First-principles data

Q: What does rev-vdW-DF2 give for the reaction Al(C2H5)3* → Al(C2H5)2* + C2H5* on Al-terminated RuAl(100) precovered with 1.9 tmm per nm² (1.07 nm² cell, tmm: trimethylenemethane) (remark: the barrier may be too high, as the path starts above the reactants' lowest state)?
A: The Al-C distance in the transition state (breaking bond) is 2.56 Å, the magnitude of the transition state's imaginary frequency (rigid slab) is 15 cm-1, the net Bader charge on the adsorbate in the transition state is -0.70 e and the zero-point correction to the forward barrier is -0.03 eV.

Task: estimate the rev-vdW-DF2 result for the reaction Al(EtCp)(CH3)2* → Al(EtCp)(CH3)* + CH3* on Al/Ir-terminated IrAl(110).
Answer: Al-C distance in the transition state (breaking bond) 3.58 Å, magnitude of the transition state's imaginary frequency (rigid slab) 95 cm-1, net Bader charge on the adsorbate in the transition state -0.10 e and zero-point correction to the forward barrier -0.06 eV

Q: What does rev-vdW-DF2 give for the reaction AlCpCl* → AlCl* + (Cp)* on Al/Rh-terminated RhAl(110)?
A: The Al-C distance in the transition state (breaking bond) is 2.75 Å, the magnitude of the transition state's imaginary frequency (rigid slab) is 137 cm-1, the net Bader charge on the adsorbate in the transition state is 0.43 e and the zero-point correction to the forward barrier is -0.02 eV.

Task: estimate the rev-vdW-DF2 result for Al(C$_2$H$_5$)$_3$Cl* + TiCl$_3$* -> Al(C$_2$H$_5$)$_2$Cl* + Ti(C$_2$H$_5$)Cl$_3$* on Al-terminated Al$_3$Ti (110).
Answer: Al-C distance in the transition state (breaking bond) 2.42 Å, C-Ti distance in the transition state (forming bond) 3.14 Å, magnitude of the transition state's imaginary frequency (rigid slab) 27 cm-1, net Bader charge on the adsorbate in the transition state -1.89 e and zero-point correction to the forward barrier 0.03 eV

Task: estimate the rev-vdW-DF2 result for the elementary step AlH(CH$_3$)$_2$* → AlH(CH$_3$)* + CH$_3$* over the Al termination of θ-CuAl$_2$(001) in the presence of 2.2 preadsorbed acac ligands per nm² (1.83 nm² cell, acac: acetylacetonate) (remark: the layer has a lower arrangement that the search missed; the surface itself rearranges; counts from the reactant's rearranged layer).
Answer: Al-C distance in the transition state (breaking bond) 2.58 Å, magnitude of the transition state's imaginary frequency (rigid slab) 84 cm-1, net Bader charge on the adsorbate in the transition state -0.49 e and zero-point correction to the forward barrier -0.01 eV

Task: estimate the rev-vdW-DF2 result for AlH(CH$_3$)F(ads) → AlHF(ads) + CH$_3$(ads) on γ-TiAl(110) with Al termination.
Answer: Al-C distance in the transition state (breaking bond) 3.57 Å, magnitude of the transition state's imaginary frequency (rigid slab) 55 cm-1, net Bader charge on the adsorbate in the transition state -1.54 e and zero-point correction to the forward barrier -0.02 eV

Task: estimate the rev-vdW-DF2 result for *Al(CH3)Cl2 → *AlCl2 + *CH3 on the Al-terminated (110) facet of Al3Ta (remark: the saddle has no imaginary mode on a rigid slab).
Answer: Al-C distance in the transition state (breaking bond) 3.55 Å, net Bader charge on the adsorbate in the transition state -1.26 e and zero-point correction to the forward barrier -0.03 eV

Task: estimate the rev-vdW-DF2 result for the reaction Al(EtCp)(CH3)* → Al(EtCp)* + CH3* on Al/Ni-terminated NiAl(110).
Answer: Al-C distance in the transition state (breaking bond) 2.59 Å, magnitude of the transition state's imaginary frequency (rigid slab) 108 cm-1, net Bader charge on the adsorbate in the transition state 0.08 e and zero-point correction to the forward barrier 0.02 eV

Task: estimate the rev-vdW-DF2 result for the reaction Al(iPr-amd)(C2H5)* → Al(iPr-amd)* + C2H5* on Al/Co-terminated CoAl(110) (iPr-amd: N,N'-diisopropylacetamidinate).
Answer: Al-C distance in the transition state (breaking bond) 3.37 Å, magnitude of the transition state's imaginary frequency (rigid slab) 56 cm-1, net Bader charge on the adsorbate in the transition state 0.50 e and zero-point correction to the forward barrier -0.04 eV

Q: What does rev-vdW-DF2 give for the reaction AlCpCl* → AlCl* + (Cp)* on Al/Sc-terminated Al3Sc(111)?
A: The Al-C distance in the transition state (breaking bond) is 2.22 Å, the magnitude of the transition state's imaginary frequency (rigid slab) is 62 cm-1 and the zero-point correction to the forward barrier is -0.01 eV.

Task: estimate the rev-vdW-DF2 result for Al(CH$_3$)$_2$* dissociation into Al(CH$_3$)* and CH$_3$* on Ru(10-15).
Answer: Al-C distance in the transition state (breaking bond) 2.61 Å, magnitude of the transition state's imaginary frequency (rigid slab) 109 cm-1, net Bader charge on the adsorbate in the transition state 0.81 e and zero-point correction to the forward barrier -0.02 eV

Q: What does rev-vdW-DF2 give for the reaction Al(dmap)(CH3)2* → Al(dmap)(CH3)* + CH3* on Cu(111) (dmap: 1-dimethylamino-2-propoxide)?
A: The Al-C distance in the transition state (breaking bond) is 2.59 Å, the magnitude of the transition state's imaginary frequency (rigid slab) is 123 cm-1, the net Bader charge on the adsorbate in the transition state is 0.25 e and the zero-point correction to the forward barrier is 0.00 eV.

Q: What does rev-vdW-DF2 give for Al(CH$_3$)$_3$Br* dissociation into Al(CH$_3$)$_2$Br* and CH$_3$* on Mo(321) (remark: the saddle is mainly another motion than the bond's breaking)?
A: The Al-C distance in the transition state (breaking bond) is 2.04 Å, the magnitude of the transition state's imaginary frequency (rigid slab) is 68 cm-1, the net Bader charge on the adsorbate in the transition state is -0.65 e and the zero-point correction to the forward barrier is -0.03 eV.